First-principles data

the reaction [Ru(HO₂)(H₂O)₅]²⁺ + HO₂⁻ ⇌ [Ru(HO₂)₂(H₂O)₄]⁺ + H₂O in aqueous solution (ligand, in any protonation state: peroxide) was studied in ωB97M-V/SMD//B3LYP-D4 with no outer waters (remark: this method missed its lab check; the method's mean absolute error on like measurements is 8.1 log units), where its log10 K_assoc at T = 25 °C equals 21.9 and its standard Gibbs free energy change for the reaction at 25 °C equals -124.9 kJ/mol.

the aqueous equilibrium [Ag(H2O)5]⁺ + C2H2N3⁻ ⇌ [Ag(C2H2N3)(H2O)] + 4 H2O (ligand, in any protonation state: 1,2,4-triazole) was studied in PBE0-D3(BJ)/SMD//B3LYP-D4 with no outer waters (remark: the same calculation in ωB97M-V/SMD missed its lab check; the method's mean absolute error on like measurements is 8.8 log units; a structure keeps a stray imaginary mode), where its log10 K_assoc at T = 25 °C equals 13.3.